Simulation summary

Mo2SSe3 (P-3m1), P-3m1 order with 20% unlike pairs by LDA (remark: doubtful: it includes the strain energy of another functional's geometry) -> ΔE vs. P3m1 order 1.004 meV atom⁻¹
In4Se3S (P-3m1, no. 164), ordered, space group P-3m1, 0% unlike pairs by r2SCAN+D3(BJ) (remark: doubtful: it includes the strain energy of another functional's geometry) -> ΔE vs. P3m1 order -0.303 meV atom⁻¹
W2SSe3 (P-6m2, no. 187) by PBE0 (remark: doubtful: it includes the strain energy of another functional's geometry) -> ΔE vs. P3m1 order 0.722 meV atom⁻¹
NbTaHfC3 (P-3m1, no. 164), ordered, space group P-3m1, 0% unlike pairs by optB88-vdW (remark: doubtful: it includes the strain energy of another functional's geometry) -> ΔE vs. P3m1 order 11.01 meV atom⁻¹
MoZrHf2N4 (P-6m2, no. 187), ordered, space group P-6m2, 0% unlike pairs by PBE (remark: doubtful: it includes the strain energy of another functional's geometry) -> ΔE vs. P3m1 order 2.678 meV atom⁻¹
MgZnO2 (Cm) by MACE-MPA-0 (machine-learned potential) -> ΔE vs. P3m1 order -0.478 meV atom⁻¹